Simulation summary

compound	case	theory	remark	result
amorphous InGaZnO4 of low density (5.53 g/cm³)	Ga atom (bonded to 4 O; 3.35 Å from the defect) at an O vacancy holding two H (charge 0; as two H on metals; the missing O was bonded to 1 Ga and 2 Zn; nearest metals Zn at 1.7 Å, Ga at 2.2 Å, Zn at 2.6 Å, Zn at 3.3 Å and Ga at 3.7 Å)	LAK on r2SCAN geometries	such values missed their lab check; a learned potential made the glass; includes a lasting rearrangement of the glass	C_Q (e²qQ/h) of ⁷¹Ga -13.0 MHz
amorphous In-Ga-Zn oxide (In:Ga:Zn = 2:1:1)	Ga atom (bonded to 5 O; 3.94 Å from the defect) at an O vacancy (charge 0; the missing O was bonded to 3 In and 1 Zn; nearest metals Zn at 1.8 Å, In at 1.9 Å, In at 2.1 Å, In at 2.2 Å and In at 3.6 Å)	r2SCAN	such values missed their lab check; a learned potential made the glass; includes a lasting rearrangement of the glass	C_Q (e²qQ/h) of ⁷¹Ga 12.4 MHz; asymmetry parameter η of the electric field gradient tensor 0.20
amorphous In-Ga-Zn oxide (In:Ga:Zn = 1:3:2)	Ga atom (bonded to 4 O at 1.84 to 1.89 Å), defect-free, quenched sample 1	LAK on r2SCAN geometries	such values missed their lab check; a learned potential made the glass	C_Q (e²qQ/h) of ⁷¹Ga -11.1 MHz
a-GaZnO (Ga:Zn = 5:1)	Ga atom (bonded to 5 O; to 4 O without the defect; 2.96 Å from the defect) at an O vacancy holding one H (charge -1; as H on metal; the missing O was bonded to 3 Ga; nearest metals Ga at 1.5 Å, Ga at 1.7 Å, Ga at 1.9 Å, Ga at 3.3 Å and Ga at 3.5 Å)	LAK on r2SCAN geometries	such values missed their lab check; a learned potential made the glass; metals trap two of the electrons, and in HSE06 such forms are almost never as stable as charge +1; the sign means little, as η is near 1	C_Q (e²qQ/h) of ⁷¹Ga -21.2 MHz
a-InGaO (In:Ga = 3:1)	Ga atom (bonded to 4 O; 3.79 Å from the defect) at an O vacancy holding one H (charge -1; as H on metal; the missing O was bonded to 3 In and 1 Ga; nearest metals Ga at 1.6 Å, In at 2.3 Å, In at 2.6 Å, In at 3.0 Å and In at 3.6 Å)	r2SCAN	such values missed their lab check; a learned potential made the glass; it may ionize in a larger cell; metals trap two of the electrons, and in HSE06 such forms are almost never as stable as charge +1	C_Q (e²qQ/h) of ⁷¹Ga -10.1 MHz; asymmetry parameter η of the electric field gradient tensor 0.72
amorphous phase of In-Ga-Zn-O with 2:3:1 cation stoichiometry	Ga atom (bonded to 4 O; 3.88 Å from the defect) at an O vacancy (charge 0; the missing O was bonded to 2 In and 1 Ga; nearest metals In at 2.2 Å, In at 2.3 Å, Ga at 2.9 Å, In at 3.0 Å and Zn at 3.4 Å)	LAK on r2SCAN geometries	such values missed their lab check; a learned potential made the glass; it may ionize in a larger cell	C_Q (e²qQ/h) of ⁷¹Ga -7.3 MHz
amorphous phase of In-Ga-Zn-O with 1:4:1 cation stoichiometry	Ga atom (bonded to 5 O; 3.64 Å from the defect) at interstitial H (charge -1; as H on metal; nearest metals Zn at 1.6 Å, Ga at 1.8 Å, Ga at 2.7 Å, Ga at 3.4 Å and Ga at 3.4 Å)	LAK on r2SCAN geometries	such values missed their lab check; a learned potential made the glass; usually not the lowest form at this charge	C_Q (e²qQ/h) of ⁷¹Ga 15.4 MHz
a-GaZnO (Ga:Zn = 1:5)	Ga atom (bonded to 4 O; 3.47 Å from the defect) at interstitial H (charge -1; as H on metal; nearest metals Zn at 1.6 Å, Zn at 1.7 Å, Zn at 3.2 Å, Zn at 3.2 Å and Zn at 3.2 Å)	LAK on r2SCAN geometries	such values missed their lab check; a learned potential made the glass; usually not the lowest form at this charge	C_Q (e²qQ/h) of ⁷¹Ga 26.4 MHz
amorphous In-Ga-Zn oxide (In:Ga:Zn = 1:3:6)	Ga atom (bonded to 4 O; 3.97 Å from the defect) at interstitial H (charge -1; as H on metal; nearest metals Zn at 1.7 Å, In at 1.9 Å, Zn at 2.8 Å, Zn at 2.9 Å and Zn at 3.2 Å)	HSE06 on r2SCAN geometries	such values missed their lab check; a learned potential made the glass; usually not the lowest form at this charge	C_Q (e²qQ/h) of ⁷¹Ga -8.9 MHz
amorphous Ga-Zn oxide (Ga:Zn = 1:1)	Ga atom (bonded to 4 O; 3.63 Å from the defect) at interstitial H (charge -1; as H on metal; nearest metals Zn at 1.6 Å, Zn at 1.9 Å, Ga at 2.2 Å, Ga at 3.0 Å and Ga at 3.1 Å)	LAK on r2SCAN geometries	such values missed their lab check; a learned potential made the glass; usually not the lowest form at this charge	C_Q (e²qQ/h) of ⁷¹Ga -8.5 MHz
a-InGaO (In:Ga = 1:2)	Ga atom (bonded to 5 O; 3.48 Å from the defect) at an O vacancy holding two H (charge +2; as one H on metal and a hydroxyl; the missing O was bonded to 1 In and 2 Ga; nearest metals Ga at 1.8 Å, In at 2.1 Å, Ga at 2.2 Å, In at 3.3 Å and Ga at 3.6 Å)	LAK on r2SCAN geometries	such values missed their lab check; a learned potential made the glass; the structure isn't a minimum in HSE06	C_Q (e²qQ/h) of ⁷¹Ga -10.5 MHz
a-GaZnO (Ga:Zn = 2:1)	Ga atom (bonded to 4 O; 3.37 Å from the defect) at an O vacancy holding one H (charge +1; as H on metal; the missing O was bonded to 2 Ga and 1 Zn; nearest metals Ga at 1.8 Å, Zn at 2.2 Å, Ga at 2.8 Å, Ga at 3.1 Å and Ga at 3.3 Å)	r2SCAN	such values missed their lab check; a learned potential made the glass	C_Q (e²qQ/h) of ⁷¹Ga -13.1 MHz; asymmetry parameter η of the electric field gradient tensor 0.69
amorphous phase of In-Ga-Zn-O with 1:1:2 cation stoichiometry	Ga atom (bonded to 4 O; 2.52 Å from the defect) at interstitial H (charge +1; as a hydroxyl; nearest metals Zn at 2.3 Å, Zn at 2.5 Å, Ga at 2.5 Å, In at 2.9 Å and Ga at 3.0 Å)	LAK on r2SCAN geometries	such values missed their lab check; a learned potential made the glass	C_Q (e²qQ/h) of ⁷¹Ga -18.5 MHz
amorphous-phase Ga₂O₃	Ga atom (bonded to 5 O; 3.76 Å from the defect) at interstitial H (charge -1; as H on metal; nearest metals Ga at 1.6 Å, Ga at 2.5 Å, Ga at 2.6 Å, Ga at 2.8 Å and Ga at 3.7 Å)	HSE06 on r2SCAN geometries	such values missed their lab check; a learned potential made the glass; usually not the lowest form at this charge; includes a lasting rearrangement of the glass	C_Q (e²qQ/h) of ⁷¹Ga 8.6 MHz
amorphous phase of In-Ga-Zn-O with 4:2:3 cation stoichiometry	Ga atom (bonded to 4 O; 3.61 Å from the defect) at interstitial H (charge -1; as H on metal; nearest metals Zn at 1.7 Å, In at 2.0 Å, Zn at 2.4 Å, Ga at 3.2 Å and In at 3.2 Å)	r2SCAN	such values missed their lab check; a learned potential made the glass; usually not the lowest form at this charge	C_Q (e²qQ/h) of ⁷¹Ga 15.6 MHz; asymmetry parameter η of the electric field gradient tensor 0.52
amorphous phase of In-Ga-Zn-O with 2:2:1 cation stoichiometry	Ga atom (bonded to 5 O; 2.84 Å from the defect) at interstitial H (charge +1; as a hydroxyl; nearest metals Ga at 2.4 Å, In at 2.5 Å, Ga at 2.7 Å, Ga at 2.8 Å and In at 3.2 Å)	r2SCAN	such values missed their lab check; a learned potential made the glass	C_Q (e²qQ/h) of ⁷¹Ga -12.4 MHz; asymmetry parameter η of the electric field gradient tensor 0.64
a-InGaO (In:Ga = 1:1)	Ga atom (bonded to 4 O at 1.83 to 1.87 Å) (the lower in coupling of 2 such), sample 3, generated by quenching, no defect introduced	r2SCAN	such values missed their lab check; a learned potential made the glass	C_Q (e²qQ/h) of ⁷¹Ga -3.5 MHz; asymmetry parameter η of the electric field gradient tensor 0.43
amorphous phase of In-Ga-Zn-O with 3:2:1 cation stoichiometry	Ga atom (bonded to 4 O at 1.82 to 1.89 Å), sample 1, generated by quenching, no defect introduced	r2SCAN	such values missed their lab check; a learned potential made the glass	C_Q (e²qQ/h) of ⁷¹Ga -11.6 MHz; asymmetry parameter η of the electric field gradient tensor 0.80